Computed values

G0W0@ωB97X-D3(BJ)//ωB97X-D3(BJ) predicts that gaseous AuCl(CNMe) (name: chloro(methyl isocyanide)gold) (remark: not checked against measurements) has a binding energy of occupied level 1 counted down from the HOMO, degenerate levels counted once of 9.5 eV, a binding energy of occupied level 2 counted down from the HOMO, degenerate levels counted once of 10.0 eV, a binding energy of occupied level 3 counted down from the HOMO, degenerate levels counted once of 11.2 eV, a binding energy of occupied level 4 counted down from the HOMO, degenerate levels counted once of 11.6 eV, a binding energy of occupied level 5 counted down from the HOMO, degenerate levels counted once of 12.0 eV and a binding energy of occupied level 6 counted down from the HOMO, degenerate levels counted once of 14.3 eV.

r²SCAN predicts that a Si dangling bond (backed by two Si and one Ge, a model of the Pb1 centre) with added Br near the interface of SiO2 on Si0.75Ge0.25(001) pseudomorphic to Si (1.0 Å into the Si0.75Ge0.25 from interface 1) (remark: one site in one model; shallow levels aren't counted; a lower structure may be missing; its depth differs with its charge) has a charge state stable throughout the band gap of Si0.75Ge0.25 of 0.00 e.

DD-PBE0 on HSE06 geometries gives a H interstitial defect in zircon (ZrSiO4) (charge 0, spin 1/2, about C1 symmetry, nucleus: Zr with 8 O at 2.16 to 2.34 Å and 1 H at 2.53 Å, with the most spin) (remark: this charge is never the stable one) a spin density integrated over the atom's Voronoi cell of 0.724 electrons.

RPBE//rev-vdW-DF2 predicts that Cp adsorbed on Si-terminated NiSi2(111) precovered with 7.8 O per nm² (1.15 nm² cell) (remark: the same calculation in rev-vdW-DF2 missed its lab check on clean surfaces; the layer has a lower arrangement that the search missed; the search may have missed a lower arrangement of the layer; may include a further rebuilding of the surface) has a ΔE_form (ref. CH4(g) and H2(g)) of 6.89 eV and an adsorption energy difference from the bare surface (positive if weaker) of 0.37 eV.

GGA-PBEsol predicts that randomly placed Ge atoms on Al sites in Al3Sc (space group Pm-3m) (12.0 per 100 lattice sites, or 16% of the Al sites) has a typical dNN(Ge–Ge) of 3.02 Å, a typical nearest-neighbor distance from Ge to Sc of 2.81 Å, a typical nearest-neighbor distance from Ge to Al of 2.85 Å, a typical dNN(Sc–Sc) of 3.99 Å, a typical nearest-neighbor distance from Sc to Al of 2.86 Å and a typical dNN(Al–Al) of 2.84 Å.

r²SCAN predicts that scandium at the Σ19 (116)[1-10] symmetric tilt boundary of body-centered cubic Mo (substituting for Mo 2.7 Å from the boundary plane, one solute atom per 0.61 nm²) (remark: this method missed its lab check) has a dopant or impurity segregation energy, bulk Mo substitutional site as zero (negative if trapped) of -0.42 eV.

PBE0-D3(BJ)//ωB97X-D3(BJ) gives the gas-phase dissociative ionization e⁻ + GeMe3(dmp) → GeMe2(dmp) + CH3⁺ + 2 e⁻ (dmp: 3-dimethylaminopropyl) (remark: not checked against measurements) a minimum energy thermochemically required for the reaction at 0 K of 13.27 eV.

r²SCAN gives a Zn atom (bonded to 4 O; 3.83 Å from the defect) at interstitial H (charge -1; as a hydroxyl; nearest metals Zn at 2.3 Å, Zn at 2.3 Å, Zn at 2.6 Å, In at 2.6 Å and In at 2.6 Å) in amorphous oxide of In and Zn in the atomic ratio 1:5 (remark: such values missed their lab check; a learned potential made the glass; metals trap two of the electrons, and in HSE06 such forms are almost never as stable as charge +1) a ⁶⁷Zn C_Q of -14.3 MHz and an electric-field-gradient (EFG) asymmetry η of 0.07.

HSE06 on r2SCAN geometries gives an In atom (bonded to 5 O; 2.76 Å from the defect) at interstitial H (charge -1; as a hydroxyl; nearest metals In at 2.8 Å, In at 2.8 Å, In at 3.0 Å, In at 3.0 Å and In at 3.2 Å) in amorphous oxide of In and Ga in the atomic ratio 2:1 (remark: such values missed their lab check, which had only other elements; a learned potential made the glass; metals trap two of the electrons, and in HSE06 such forms are almost never as stable as charge +1; includes a lasting rearrangement of the glass) a ¹¹⁵In nuclear quadrupole coupling constant (C_Q) of -229 MHz.

r2SCAN with semicore states gives a Ga atom (bonded to 4 O at 1.83 to 1.86 Å) in amorphous Ga-Zn oxide (Ga:Zn = 1:1) (defect-free, quenched sample 8) (remark: such values missed their lab check; a learned potential made the glass) a ⁷¹Ga quadrupolar coupling constant C_Q of 6.3 MHz.

RPBE-D3//r2SCAN+rVV10 predicts that CO adsorbed on bare α-Al2O3(1-102) (coverage 0.82 per nm², intact) has an Ead (negative values indicate attraction to the surface) of -0.60 eV.

r2SCAN on r2SCAN+rVV10 geometries gives a surface Co atom (bonded to 9 Co, and to 2 C of the adsorbate; 0.1 Å above the adsorbate-free surface's top heavy atom; one of 2 alike) beside intact adsorbed Pt(MeCp)Me3 on bare Co(0001) (coverage 1.19 per nm²) (remark: at best metastable, as a reacted form is lower) a Q_Bader of Co (ground state) of 0.09 e, a net Bader charge of the core-ionized cobalt atom, core-hole charge included of -0.01 e, a ground-state μ_spin(Co) of 1.71 μB and a Co atomic spin moment (core-hole state) of 0.45 μB.

r2SCAN on HSE06 geometries predicts that Nb on Hf's site next to Si on Hf's site in monoclinic HfO2 (space group P21/c) (charge 0, spin 1/2, about C1 symmetry, nucleus: Hf with 7 O at 2.05 to 2.25 Å, 3.42 Å from the atom with the most spin) (remark: hardly checked against measurements for such a metal; the isotropic part lacks core polarization) has an A_iso(¹⁷⁷Hf) of 13.0 MHz and a ¹⁷⁷Hf anisotropic hyperfine parameter b (A∥ = a + 2b) of -0.23 MHz.

r²SCAN gives an O vacancy with added N near the interface of HfO2 on GaN(0001) (0.8 Å into the amorphous HfO2 from interface 1, the Ga face, (0001), of GaN against HfO2) (remark: one site in one model; not checked against measurements) an E_bind of N (isolated-atom reference, positive = stable against loss of the atom), same charge -1 with and without the atom of 8.24 eV.

r2SCAN on r2SCAN+rVV10 geometries gives an N atom (in C6H18HfN3; bonded to 2 C and Hf; one of 3 alike) of the adsorbed product of the step S-H* + Hf(NMe2)4 → S-Hf(NMe2)3* + HNMe2 on SH/H-terminated Ge(100)-(2×1) (one of each per dimer, all SH on the same side of the dimer row) (coverage 0.78 per nm²) (remark: the product may have lower forms) a Q_Bader of N (ground state) of -1.30 e, a net Bader charge of the core-ionized nitrogen atom, core-hole charge included of -1.20 e, an increase in the adsorbate's Bader electron population with the core hole (an overestimate of the charge transfer) of 0.16 and a peak-to-peak variation of the initial-state nitrogen 1s shift among like atoms of 0.07 eV.

PBEsol on HSE06 geometries gives a P antisite on the In site in zinc-blende indium phosphide (space group F-43m) (charge +1, spin 1/2, about C3v symmetry, nucleus: In with 4 P at 2.56 to 2.57 Å, 10.51 Å from the atom with the most spin, mean of 3 alike) (remark: its structure isn't quite that of the measured centre; the isotropic part lacks core polarization) an isotropic part of the ¹¹⁵In hyperfine interaction of 36.1 MHz and a ¹¹⁵In dipolar hyperfine coupling T (A∥ = A_iso + 2T) of 1.12 MHz.